DFT results

We ran r2SCAN ΔSCF on r2SCAN+rVV10 geometries on an O atom (in OH; bonded to H, and to 2 La of the surface; accepting an H bond from O) of reacted H2O2 (split into 2 × OH (on La)) on bare hexagonal La2O3(0001) (coverage 0.83 per nm²) (remark: not checked against measurements; other products may be lower) and found that its initial-state contribution to the O 1s core-level shift relative to O bonded to H and O in gaseous H2O2 is -3.15 eV.